Compound; Space group; System; Functional; Result
NaHgAs; P4/nmm; -; r2SCAN; "calculated density 6.91 g/cm3; energy relative to competing phases 100 meV/atom; cohesive energy 1.72 eV atom⁻¹; density of states at the Fermi level 0.08 per eV per atom"
triclinic tungsten molybdenum oxide (W2MoO7); P1, no. 1; -; r²SCAN+U+rVV10; "calculated density 8.19 g/cm3; energy relative to competing phases 33 meV/atom"
Au2ScRuO6; Amm2; -; r2SCAN; "calculated density 7.85 g/cm3; cohesive energy 4.76 eV atom⁻¹; density of states at the Fermi level 0.166 per eV per atom"
Al4GeC2; C2/m; -; r2SCAN; "calculated density 2.96 g/cm3; energy relative to competing phases 136 meV/atom; cohesive energy 4.79 eV atom⁻¹"
tetragonal zirconium tin oxide (ZrSn2O4); I4/mmm, no. 139; -; r²SCAN+rVV10; "calculated density 6.52 g/cm3; energy relative to competing phases 69 meV/atom; cohesive energy 5.87 eV atom⁻¹"
rhombohedral Cd5SeS4; R3m, no. 160; -; r²SCAN+rVV10; "calculated density 4.98 g/cm3; energy relative to competing phases 7 meV/atom; cohesive energy 2.93 eV atom⁻¹"
Ti6O; P-31m; -; r2SCAN; "calculated density 4.72 g/cm3; energy relative to competing phases 12 meV/atom; cohesive energy 5.30 eV atom⁻¹; density of states at the Fermi level 0.62 per eV per atom"
hexagonal vanadium molybdenum nitride (VMoN2); P63/mmc, no. 194; NM calculation; r2SCAN; "calculated density 7.88 g/cm3; cohesive energy 5.90 eV atom⁻¹; density of states at the Fermi level 0.27 per eV per atom"
KBaNbMoO6; Fddd; -; r2SCAN; "calculated density 5.87 g/cm3; cohesive energy 5.92 eV atom⁻¹; density of states at the Fermi level 0.113 per eV per atom"
monoclinic nickel tin oxide (Ni3SnO5); Pm, no. 6; -; r²SCAN+U+rVV10; "calculated density 6.83 g/cm3; energy relative to competing phases 36 meV/atom"
cubic magnesium zinc oxide (MgZn3O4); Pm-3m, no. 221; -; r2SCAN; "calculated density 6.14 g/cm3; energy relative to competing phases 74 meV/atom; cohesive energy 4.08 eV atom⁻¹"
monoclinic zinc tungsten oxide (ZnWO3); C2/c, no. 15; -; r²SCAN+U; "calculated density 8.78 g/cm3; energy relative to competing phases 104 meV/atom"
VRu3Si2; P4/nmm; -; r2SCAN; "calculated density 8.96 g/cm3; energy relative to competing phases 11 meV/atom; cohesive energy 6.12 eV atom⁻¹; density of states at the Fermi level 0.28 per eV per atom"
monoclinic aluminum technetium oxide (Al3TcO6); P2/c, no. 13; -; r2SCAN; "calculated density 5.02 g/cm3; cohesive energy 6.17 eV atom⁻¹"
In2WN2; P-3m1; -; r2SCAN; "calculated density 9.24 g/cm3; energy relative to competing phases 176 meV/atom; cohesive energy 4.59 eV atom⁻¹; density of states at the Fermi level 0.54 per eV per atom"
rhombohedral Li(CF4)2(PF6); R3, no. 146; -; r²SCAN+rVV10; "calculated density 2.51 g/cm3; energy relative to competing phases 40 meV/atom; cohesive energy 4.26 eV atom⁻¹"
NbFe2Au7; P4/mmm; -; r2SCAN; "calculated density 15.12 g/cm3; energy relative to competing phases 178 meV/atom; cohesive energy 3.84 eV atom⁻¹; density of states at the Fermi level 0.56 per eV per atom"
orthorhombic K3Ta2TcO8F; Cmmm, no. 65; -; r2SCAN; "calculated density 6.32 g/cm3; energy relative to competing phases 63 meV/atom; cohesive energy 5.83 eV atom⁻¹"
α-AgCuPO4; -; -; r²SCAN+rVV10; "calculated density 5.54 g/cm3; cohesive energy 4.71 eV atom⁻¹"
triclinic nickel indium oxide (NiIn3O6); P-1, no. 2; -; r²SCAN+U; "calculated density 6.91 g/cm3; energy relative to competing phases 51 meV/atom"
rhombohedral Zn2ScAlSeS4; R3m, no. 160; -; optB86b-vdW; "calculated density 3.65 g/cm3; energy relative to competing phases 99 meV/atom"
triclinic intermetallic Y2TiAl; P1, no. 1; -; r2SCAN; "calculated density 4.31 g/cm3; energy relative to competing phases 41 meV/atom; cohesive energy 4.35 eV atom⁻¹; density of states at the Fermi level 0.83 per eV per atom"
monoclinic copper indium oxide (Cu3InO6); C2/m, no. 12; -; r2SCAN; "calculated density 5.83 g/cm3; energy relative to competing phases 46 meV/atom; cohesive energy 4.00 eV atom⁻¹; density of states at the Fermi level 0.21 per eV per atom"
monoclinic TcClF3; P21/c, no. 14; -; r²SCAN+rVV10; "calculated density 3.74 g/cm3; cohesive energy 4.15 eV atom⁻¹"
orthorhombic BiGe4Te5; Immm, no. 71; -; r²SCAN+rVV10; "calculated density 6.83 g/cm3; energy relative to competing phases 122 meV/atom; cohesive energy 3.11 eV atom⁻¹; density of states at the Fermi level 0.36 per eV per atom"
tetragonal intermetallic V9InSn2; P4/mmm, no. 123; -; r2SCAN; "calculated density 7.18 g/cm3; energy relative to competing phases 47 meV/atom; cohesive energy 4.31 eV atom⁻¹; density of states at the Fermi level 0.68 per eV per atom"
AlTi2N3; P4/mmm; -; r2SCAN; "calculated density 4.97 g/cm3; energy relative to competing phases 187 meV/atom; cohesive energy 6.21 eV atom⁻¹; density of states at the Fermi level 0.28 per eV per atom"
tetragonal tantalum nickel selenide (Ta2Ni7Se); P4/nmm, no. 129; -; r²SCAN+rVV10; "calculated density 10.89 g/cm3; energy relative to competing phases 10 meV/atom; cohesive energy 5.72 eV atom⁻¹; density of states at the Fermi level 0.46 per eV per atom"
Ni2WO6; P-1; -; r²SCAN+U; "calculated density 6.11 g/cm3; energy relative to competing phases 79 meV/atom"
triclinic yttrium silver copper oxide (Y2AgCuO4); P-1, no. 2; -; r2SCAN; "calculated density 5.67 g/cm3; cohesive energy 5.83 eV atom⁻¹"
monoclinic Y2Zr2O2N2I3F; P21/m, no. 11; -; r²SCAN+rVV10; "calculated density 5.40 g/cm3; energy relative to competing phases 32 meV/atom; cohesive energy 6.07 eV atom⁻¹"
orthorhombic iron nickel silicide (Fe2Ni3Si3); Cmcm, no. 63; -; r2SCAN; "calculated density 6.89 g/cm3; cohesive energy 5.05 eV atom⁻¹; density of states at the Fermi level 0.335 per eV per atom"